DFT results

ordered Rb0.5Li0.5I in Immm, No. 71 / AK13 / mean high-frequency relative permittivity 2.553 / long-wavelength index of refraction (isotropic average) 1.598
Cs2K2OAt2 in I4/mmm, No. 139 / SG4 (remark: doubtful) / mean high-frequency relative permittivity 3.368 / long-wavelength index of refraction (isotropic average) 1.835
CsIrTe2 in P-3m1, No. 164 / GGA-PBEsol (remark: doubtful) / mean high-frequency relative permittivity 12.60 / long-wavelength index of refraction (isotropic average) 3.550
gallium orthovanadate in Cmcm, No. 63 / PBEsol+U / mean high-frequency relative permittivity 4.449 / long-wavelength index of refraction (isotropic average) 2.109